DFT results

tantalum ruthenium phosphide (TaRuP₂) in Pmm2 by DFT-PBEsol -> formation energy -0.69 eV/atom